Computed values

## Hf8C5 in R-3m, at the lattice parameters of Ti8C5
DFT (PBE) results
density of states within about 0.4 eV of the Fermi level: 0.361 states/eV per atom

## La2YAlO6 in P-6m2
DFT (PBE) results
mean electron mass: 0.45 m_e

## GeSi5 in C2/m, ε = -1.5% along [001], all other strain components zero
DFT (PBE) results
calculated smallest direct gap: 0.664 eV

## ordered SnS0.5Te0.25Se0.25 in Pm, under 6 GPa pressure
HSE06 hybrid DFT results
calculated smallest direct gap: 0.790 eV